Calculated properties

1. monoclinic HfO2 [P21/c], Al on Hf's site next to Nb on Hf's site, charge 0: DFT-r2SCAN (remark: such values missed their lab check) O 1s initial-state CLS (binding-energy scale, perfect-crystal reference) of one atom at a distance of 1.0 Å from the defect centre 0.20 eV, O 1s initial-state CLS (binding-energy scale, perfect-crystal reference) of one atom at a distance of 1.7 Å from the defect centre -0.09 eV, O 1s initial-state CLS (binding-energy scale, perfect-crystal reference) of one atom at a distance of 2.4 Å from the defect centre -0.26 eV, O 1s initial-state CLS (binding-energy scale, perfect-crystal reference) of one atom at a distance of 2.5 Å from the defect centre 0.65 eV, O 1s initial-state CLS (binding-energy scale, perfect-crystal reference) of one atom at a distance of 2.7 Å from the defect centre -0.32 eV, initial-state ΔE_B(O 1s), defective minus perfect crystal, for a single atom 2.9 Å from the defect centre (lower signed value of 2 site types there) -0.30 eV
2. MgO, Pt atom occupying a Mg lattice site, q = +2: DFT-r2SCAN (remark: such values missed their lab check) O 1s ΔBE (initial state, defective minus perfect crystal, 6-atom average at 2.0 Å from the defect center) 2.27 eV
3. bixbyite In2O3 [Ia-3], Hf on In's site next to interstitial F, charge 0, on the In site with 6 O at 2.13 to 2.23 Å: DFT-r2SCAN (remark: such values missed their lab check) initial-state O 1s core-level shift (CLS, binding-energy scale) from pristine bulk for one atom in the shell 3.2 Å from the defect center, higher in value of the shell's 2 site classes 0.01 eV, initial-state ΔE_B(O 1s), defective minus perfect crystal, for a single atom 3.4 Å from the defect centre (lower signed value of 2 site types there) -0.44 eV, initial-state O 1s core-level shift (CLS, binding-energy scale) from pristine bulk for one atom in the shell 3.4 Å from the defect center, higher in value of the shell's 2 site classes -0.07 eV, O 1s ΔBE (initial state, defective minus perfect crystal, 2-atom average at 3.6 Å from the defect center) 0.09 eV, O 1s initial-state CLS (binding-energy scale, perfect-crystal reference) of one atom at a distance of 5.8 Å from the defect centre -0.14 eV
4. β-Ga2O3 [C2/m], F on O's site next to Mg on Ga's site, charge 0, on the O site with 3 Ga at 1.84 to 1.94 Å and the Ga site with 6 O at 1.94 to 2.07 Å: DFT-r2SCAN (remark: such values missed their lab check) initial-state ΔE_B(O 1s) w.r.t. perfect crystal (one atom at r = 3.1 Å from defect center, 2nd highest value of 3 site types at this r) 0.08 eV, initial-state O 1s ΔBE referenced to the defect-free host (1 atom, distance to defect center 3.1 Å, algebraic maximum over 3 nonequivalent sites at that distance) 0.14 eV, O 1s initial-state CLS (binding-energy scale, perfect-crystal reference) of one atom at a distance of 3.7 Å from the defect centre 0.27 eV, O 1s initial-state CLS (binding-energy scale, perfect-crystal reference) of one atom at a distance of 3.8 Å from the defect centre 0.11 eV, O 1s initial-state CLS (binding-energy scale, perfect-crystal reference) of one atom at a distance of 3.9 Å from the defect centre 0.05 eV
5. monoclinic ZrO2 [P21/c], Ge on Zr's site next to Y on Zr's site, charge -1: DFT-r2SCAN (remark: such values missed their lab check) initial-state ΔE_B(O 1s), defective minus perfect crystal, for a single atom 3.1 Å from the defect centre (lower signed value of 2 site types there) -0.43 eV, initial-state O 1s core-level shift (CLS, binding-energy scale) from pristine bulk for one atom in the shell 3.1 Å from the defect center, higher in value of the shell's 2 site classes -0.05 eV, initial-state ΔE_B(O 1s), defective minus perfect crystal, for a single atom 3.4 Å from the defect centre (lower signed value of 2 site types there) -0.88 eV, initial-state O 1s core-level shift (CLS, binding-energy scale) from pristine bulk for one atom in the shell 3.4 Å from the defect center, higher in value of the shell's 2 site classes 0.05 eV, initial-state ΔE_B(O 1s), defective minus perfect crystal, for a single atom 3.9 Å from the defect centre (lower signed value of 2 site types there) -0.36 eV, initial-state O 1s core-level shift (CLS, binding-energy scale) from pristine bulk for one atom in the shell 3.9 Å from the defect center, higher in value of the shell's 2 site classes -0.03 eV
6. wurtzite BeO, interstitial H atom complexed with an O vacancy, q = -3: DFT-r2SCAN (remark: such values missed their lab check) O 1s initial-state CLS (binding-energy scale, perfect-crystal reference) of one atom at a distance of 4.0 Å from the defect centre -2.86 eV
7. cubic O3Y2 [No. 206], N atom occupying an O lattice site complexed with a Hf atom occupying an Y lattice site, q = 0, 6-fold coordinated Y site, host Y–O bond lengths 2.25–2.33 Å: DFT-r2SCAN (remark: such values missed their lab check) O 1s ΔBE (initial state, defective minus perfect crystal, 2-atom average at 2.3 Å from the defect center) 0.15 eV, O 1s initial-state CLS (binding-energy scale, perfect-crystal reference) of one atom at a distance of 2.5 Å from the defect centre 0.25 eV, O 1s initial-state CLS (binding-energy scale, perfect-crystal reference) of one atom at a distance of 2.7 Å from the defect centre 0.23 eV, O 1s initial-state CLS (binding-energy scale, perfect-crystal reference) of one atom at a distance of 3.1 Å from the defect centre 0.14 eV, O 1s initial-state CLS (binding-energy scale, perfect-crystal reference) of one atom at a distance of 3.4 Å from the defect centre -0.06 eV, O 1s initial-state CLS (binding-energy scale, perfect-crystal reference) of one atom at a distance of 3.6 Å from the defect centre -0.10 eV
8. hafnon (HfO4Si), interstitial H atom complexed with a P atom occupying a Si lattice site, q = 0: DFT-r2SCAN (remark: such values missed their lab check) mean O 1s BE shift vs. defect-free bulk in the initial-state approximation (2 atoms 1.7 Å from the defect centre, lower-valued of 2 groups at this distance) 0.26 eV, initial-state O 1s core-level shift (CLS, binding-energy scale) from pristine bulk for one atom in the shell 1.7 Å from the defect center, higher in value of the shell's 2 site classes 0.36 eV, O 1s initial-state CLS (binding-energy scale, perfect-crystal reference) of one atom at a distance of 2.4 Å from the defect centre -0.06 eV, O 1s initial-state CLS (binding-energy scale, perfect-crystal reference) of one atom at a distance of 2.6 Å from the defect centre 0.03 eV, Si 2p initial-state CLS (binding-energy scale, perfect-crystal reference) of one atom at a distance of 2.7 Å from the defect centre 0.13 eV, O 1s ΔBE (initial state, defective minus perfect crystal, 2-atom average at 2.8 Å from the defect center) 0.00 eV